DFT results

| Crystal | System | Theory | Remark | Result |
|---|---|---|---|---|
| bare Ru(0001) | Cl atom (in Cl3Si; bonded to Si) of reacted SiCl4 (split into Cl3Si (on Ru) and Cl (on Ru)), coverage 0.99 per nm² | PBEsol ΔSCF on r2SCAN+rVV10 geometries | not checked against measurements; other products may be lower | Cl 2p3/2 XPS chemical shift referenced to Cl bonded to Si in the free SiCl₄ molecule after addition of the adsorbate-free surface's work function -2.48 eV |
| gas-phase ion-pair dissociation e⁻ + VOF₃ → VOF₂⁺ + F⁻ + e⁻ | - | CCSD(T)//ωB97X-D3(BJ) | not checked against measurements; some of this molecule's thresholds have a large triples correction | thermodynamic threshold energy at 0 K 11.96 eV |
| SiO₂ on Si₀.₇₅Ge₀.₂₅(001) pseudomorphic to Si | Ge atom (bonded to 3 Si at 2.38 to 2.39 Å and 1 Ge at 2.43 Å; 7.7 Å into the Si0.75Ge0.25 from the interface) in a stack | r2SCAN ΔSCF on HSE06 geometries | atoms' shifts narrowly missed their lab check; one small model of the interface; the alloy is an ordered stand-in | Ge 2p binding energy shift relative to the average inside the Si₀.₇₅Ge₀.₂₅ layer 0.00 eV |
| hydroxylated (101) surface of α-cristobalite SiO₂, 4.9 OH nm⁻², all single silanols | reaction O-Hf(C5H5)(NMe2)2* + NH3 → O-Hf(NH2)(NMe2)2* + CpH (co-reactant's ligand exchange; following O-H* + HfCp(NMe2)3 → O-Hf(C5H5)(NMe2)2* + HNMe2; the grafted Hf is bonded to one O of the surface), surface cell area 1.63 nm² | RPBE//r2SCAN+rVV10 | not checked against measurements | adsorption energy before reaction (negative if bound) -0.33 eV; reaction energy with both reactants and products at infinite separation 0.37 eV; energy change from the separated reactants to the separated products, at the energetically preferred site found 0.10 eV; E(adsorbed products) − E(separated reactants), before desorption 0.52 eV; desorption energy of the volatile product -0.14 eV |
| elementary step Sc(CH₃)Cl₂* + H* → ScCl₂* + CH₄* on Al/Sc-terminated Al₃Sc(111) | - | rev-vdW-DF2 | the saddle is only one stage's, and another may be higher; DFT didn't follow the whole path | Sc-C bond length in the transition state (breaking bond) 2.29 Å; C-H separation at the saddle point for the nascent bond 1.65 Å; TS imaginary mode frequency with a frozen slab (absolute value) 933 cm-1; net charge on the adsorbate at the saddle point (Bader partitioning) -0.78 e; change in forward activation energy on including zero-point energy -0.01 eV |
| zinc-blende Si₀.₅Ge₀.₅ | P_Ge–P_Si, atomically ordered alloy, global-minimum geometry for each charge state q | HSE06 | not checked against measurements | lowest eigenvalue of the elastic dipole tensor in charge state 0 (positive for lattice expansion) -7.2 eV; middle principal value of the elastic dipole tensor Pij at q = 0 (positive = expands the crystal) -7.2 eV; P1 in the 0 charge state (elastic dipole principal values ordered P1 ≥ P2 ≥ P3, positive for dilatation of the crystal) 11.7 eV |
| isolated Au adatom on the clean (001) surface of tetragonal β-Mo₂N-type W₂N | - | rev-vdW-DF2 | the same calculation in r2SCAN+rVV10 missed its lab check on barriers; the surface is metastable, as it has a lower form | lowest hopping diffusion barrier 0.834 eV; Ed (hopping, second easiest direction) 0.862 eV |
| hydrolysis of the Si–N linkage of the Si(OH)₂-NH moiety in a ring-shaped silicon nitride model cluster, Si(OH)₂NH(SiH₂NH)₃, in water with H₃O⁺ acting as the acid | 3 added explicit waters, c(etchant) = 1 mol/L, along the associative path | PBE0-D3(BJ)/SMD//B3LYP-D4 | this method missed its lab check | Gibbs free energy of the reactant complex relative to the separated reactants at 25 °C 14.3 kJ/mol; Gibbs free energy change at 25 °C from the separated reactants to transition state 1 (Si-O bond-forming step) 41.9 kJ/mol; free energy of intermediate 1 (adduct) at 25 °C with respect to the separated reactants 38.7 kJ/mol; ΔG of the second intermediate vs. separated reactants (adduct, 25 °C) 42.2 kJ/mol; Gibbs free energy of the product complex relative to the separated reactants at 25 °C -34.0 kJ/mol |
| reaction Al(C2H5)* + H* → Al* + C2H6* on Al-terminated γ-TiAl(110) | - | optB88-vdW//rev-vdW-DF2 | this method puts whole depositions too far uphill | ΔrE for separately adsorbed species 0.87 eV |
| reaction Al(N(CH3)2)* + H* → Al* + HN(CH3)2* on Al-terminated Al3Ti(110) | - | harmonic transition-state theory on RPBE//rev-vdW-DF2 | the saddle is only one stage's, and another may be higher; a lower minimum lies just before the saddle; DFT didn't follow the whole path | log10 of the forward rate constant in s⁻¹ at 200 °C, per site at unit coverages 4.3; log10 of the forward rate constant in s⁻¹ at 300 °C, per site at unit coverages 6.1; log10 of the forward rate constant in s⁻¹ at 400 °C, per site at unit coverages 7.3 |
| F_O in amorphous In-Ga-Zn-O (In:Ga:Zn = 1:2:1) | O site coordinated by one Zn (1.99 Å), two In (2.16, 2.23 Å) and one Ga (2.18 Å) in the pristine host, Fermi level at CBM, relative to ½F₂ and ½O₂ | HISS | a learned potential made the glass; not checked against measurements; one site in one model; includes a lasting rearrangement of the glass | energy of formation for charge state -1 -0.44 eV |
| bare (0001)-oriented α-Al₂O₃ surface | etch step Br2(g) → Br (on 1 Al) + Br (on 1 O) (Br2 breaking its Br-Br bond), 1.37 nm² supercell | transition-state theory on HSE06-D3(BJ)//r2SCAN+rVV10 | not checked against measurements | base-10 logarithm of the reaction rate in s⁻¹ per unoccupied site, starting from the gaseous reactant at 1 Torr and 600 °C 3.7; log10 of the forward rate constant (s⁻¹) at 25 °C, starting from the adsorbed reactant 6.2; log10 of the forward rate constant (s⁻¹) at 250 °C, starting from the adsorbed reactant 8.9; log10 of the forward rate constant (s⁻¹) at 600 °C, starting from the adsorbed reactant 10.3 |